The (001) surface of HfNb2Sb (space group Cmcm) (5.3 Å film) was studied in PET-MAD-S 1.6 (machine-learned potential), where its surface energy equals 1.94 J m⁻².